Calculated properties

YFr$_{3}$F$_{6}$ (I4/m, #87) was studied in r²SCAN, where its mean electron effective mass equals 0.41 m_e.

ZrTe$_{2}$ (Fd$\bar{3}$m, #227) (on the lattice of TiTe2) was studied in LDA (VWN), where its density of states within about 0.4 eV of the Fermi level equals 0.327 states/eV per atom.

ordered Zn$_{0.25}$Hg$_{0.75}$Te (R3m, #160) was studied in PBEsol, where its calculated band gap equals 0.00 eV.

Within AM05, GaFe$_{3}$Si$_{2}$ (P6/mmm, #191) (-1.6% biaxial strain in the (0001) plane) is found to have a net magnetic moment of 0.00 μB/atom.

Within rev-vdW-DF2, Pd$_{8}$Pt$_{2}$NbTa (C2/m, #12) (remark: doubtful: it includes the strain energy of another functional's geometry) is found to have a formation energy of -0.43 eV/atom.

Within WC, SnHgCd$_{2}$S$_{4}$ (Pmm2, #25) (remark: doubtful) is found to have a mean electron effective mass of 0.45 m_e.

Zr$_{2}$FeLiO$_{6}$ (R3, #146) was studied in HSE06, where its calculated band gap equals 3.85 eV.

Within PBEsol, CuSiAsTe (R3m, #160) is found to have a volume of 23.1 Å³/atom.

Within SOGGA11, SnAl$_{2}$MgO$_{6}$ (P$\bar{3}$m1, #164) is found to have a mean electron effective mass of 0.56 m_e.

Within TM, ordered Hf$_{1.5}$Ti$_{0.5}$Pd (P4mm, #99) (-2.4% biaxial strain in the (001) plane) is found to have a density of states within about 0.2 eV of the Fermi level of 0.709 states/eV per atom and a mean in-plane stress, positive in tension of -2.439 GPa.

Within PBEsol, SrSbAsO$_{6}$ (P312, #149) (remark: doubtful) is found to have a hole mass (harmonic mean over directions) of 4.156 m_e.

La2S2Se (Immm) was studied in optB88-vdW, where its formation energy equals -2.26 eV/atom.

Within r²SCAN+D3(BJ)-ATM, Mg$_{5}$S$_{2}$SeTe$_{2}$ (R3m, #160) is found to have a mean electron effective mass of 0.26 m_e.

AlGa$_{3}$SbN$_{3}$ (Pm, #6) was studied in PBEsol, where its bulk modulus equals 65 GPa.

Within PBEsol, GaY$_{5}$ (P4/mmm, #123) is found to have an elastic constant C33 of 63.03 GPa, an elastic constant C44 of 39.02 GPa, a Drude plasma energy (mean over directions) of 3.039 eV, a Drude plasma energy (in the basal plane) of 3.164 eV, a resistivity times mean free path, ρλ (mean over directions) of 16.11 10⁻¹⁶ Ω m² and a resistivity times mean free path, ρλ (in the basal plane) of 15.82 10⁻¹⁶ Ω m².

Within PBEsol, B2 PdSc is found to have a bulk modulus of 125 GPa.

Within PBEsol, Ti$_{2}$Na$_{2}$RbCsO$_{6}$ (Amm2, #38) (+2.4% uniaxial strain along [100]) is found to have a lowest optical phonon at the zone centre (negative if imaginary) of 35.12 cm⁻¹, a mean electronic relative permittivity of 3.559 and a long-wavelength refractive index (mean over directions) of 1.887.

Bi$_{2}$PbS$_{4}$ (R$\bar{3}$m, #166) was studied in M05, where its calculated band gap equals 2.27 eV.

PbAl$_{4}$Ni (P4/mmm, #123) was studied in PET-OMat-S (machine-learned potential), where its bulk modulus equals 62 GPa.

KLiMg3O4 (Cm) was studied in HSE06, where its density equals 2.737 g/cm³, its mean distance to the nearest neighbour equals 2.036 Å, its lattice constant a equals 11.40 Å, its lattice constant b equals 3.387 Å, its lattice constant c equals 7.972 Å and its β of the conventional cell equals 133.8 °.

ZrGa7 (Fm-3m) was studied in PBEsol (remark: doubtful), where its density of states within about 0.2 eV of the Fermi level equals 0.499 states/eV per atom.

Within mTASK, Bi4As2Se3 (P-3m1) is found to have a calculated smallest direct gap of 1.129 eV.

In the lab, SnCdO3 (perovskite) shows a band gap of 3.0 eV. Within HSE06, SnCdO$_{3}$ (R3c, #161) is found to have a calculated band gap of 2.47 eV.

Within r²SCAN, AlAuHf (P$\bar{6}$m2, #187) is found to have a volume of 17.9 Å³/atom.

Fr2AsOCl3F2 (Cm) was studied in r²SCAN+D3(BJ), where its mean electron effective mass equals 0.86 m_e.

AgK$_{3}$Te (P6$_{3}$/m, #176) was studied in SevenNet-l3i5 (machine-learned potential), where its elastic constant C11 equals 16.90 GPa, its elastic constant C12 equals 22.81 GPa, its elastic constant C13 equals 10.41 GPa, its elastic constant C33 equals 46.57 GPa and its elastic constant C44 equals 5.28 GPa.

Measurements on GaSe (phase not stated) find a formation enthalpy of -38 kcal/mol (298 K). GaSe (P6$_{3}$/mmc, #194) (started as NiAs type) was studied in LDA (remark: doubtful: it includes the strain energy of another functional's geometry), where its formation energy equals -0.40 eV/atom.

In$_{2}$O$_{2}$ClBr (Pmm2, #25) was studied in MACE-MPA-0+D3(BJ) (machine-learned potential), where its volume equals 20.8 Å³/atom.

Within PBEsol, Mo6SnGe (Pm-3) is found to have a density of states within about 0.4 eV of the Fermi level of 0.527 states/eV per atom, a shear modulus (Hill average) of 117.8 GPa, a Young's modulus (Hill average) of 304.3 GPa, a highest zone-centre vibration of the computed cell of 255.5 cm⁻¹, an energy of mixing from Mo3Ge and Mo3Sn in the Pm-3n structure of 18.08 meV/atom and a Poisson's ratio (Hill average) of 0.292.

TlCs$_{4}$I$_{5}$ (I4, #79) was studied in PBEsol (remark: doubtful), where its mean electron effective mass equals 0.61 m_e.

Ir$_{2}$Nb (Cmcm, #63) was studied in MACE-MPA-0 (machine-learned potential), where its formation energy equals -0.46 eV/atom.

Within r²SCAN, Zn$_{2}$Mg$_{4}$S$_{3}$Se$_{3}$ (P3m1, #156) is found to have a formation energy of -1.33 eV/atom.